First-principles data

We ran GGA-PBEsol on NbCu2 (I4/mmm) (constrained to the NbPt2 lattice) and found that its density of electronic states g(E) within roughly 0.2 eV on either side of the Fermi level is 1.065 states/eV per atom and its average electron speed at the Fermi level is 2.775 10⁵ m/s.

We ran GGA-PBEsol on Na3CdH5 (I4/mcm) and found that its electron effective mass m* is 0.59 m_0.

When MgTaRh2 (P4/mmm) is calculated with PET-OMAD-S (machine-learned potential), the VRH shear modulus G is 62.98 GPa, the E_VRH is 163.7 GPa, the elastic constant C11 is 201.8 GPa, the elastic constant C12 is 110.8 GPa, the elastic constant C13 is 107.2 GPa and the elastic constant C33 is 173.4 GPa.

When Ag2CuIn (Imm2) is calculated with GGA-PBEsol, the lowest zone-center optical phonon frequency (negative if imaginary) is 94.72 cm-1, the e-ph coupling constant is 0.350 and the mean free path of electrons at 300 K is 15.75 nm.

We ran r2SCAN+D3(BJ) on HfTi2Te6 (P-31m) (under biaxial strain of -3% in the (0001) plane) and found that its lowest zone-center optical phonon frequency (negative if imaginary) is 72.55 cm-1.

We ran GGA-PBEsol on V4GaSiN2 (P-6m2) (remark: without LO-TO splitting) and found that its highest phonon wavenumber at q = 0 (without LO–TO splitting) is 623 cm-1.

When YbRu2P2 (I4/mmm) is calculated with r2SCAN meta-GGA, the lattice constant a is 4.031 Å, the ρ is 9.325 g/cm³ and the mean nearest-neighbour (NN) spacing is 2.484 Å.

When Nb4AlGeC2 (P-6m2) is calculated with SG4, the atomic volume is 14.1 Å³ per atom.

We ran HSE06 hybrid DFT on TiIrRhIn (I-4m2) (-1% biaxial strain in the (001) plane) and found that its atomic volume is 15.3 Å³ per atom.

When BeHg2Cd2S5 (Imm2) is calculated with DD-PBE0, the calculated E_gap is 1.46 eV.

We ran GGA-PBEsol on CsInSe (C2/m) (remark: doubtful) and found that its relative permittivity ε_r (electronic contribution, averaged over directions) is 5.834 and its direction-averaged n(0) is 2.415.

We ran r2SCAN meta-GGA on ZrSn3Se8 (P2/m) and found that its density of electronic states g(E) within roughly 0.4 eV on either side of the Fermi level is 0.234 states/eV per atom.

We ran GGA-PBEsol on InGa5PBi5 (Pmm2) and found that its formation energy from the elements is 0.04 eV per atom.

When NaMgAs (P-6m2) is calculated with SCAN (remark: doubtful: it includes the strain energy of another functional's geometry), the formation energy from the elements is -0.54 eV per atom.

We ran GGA-PBEsol on HfSi2GeO8 (Cmm2) and found that its bulk modulus B is 248 GPa.

When Y2AsN (P4/mmm) (at 10 GPa) is calculated with vdW-DF3-opt2, the atomic volume is 18.1 Å³ per atom.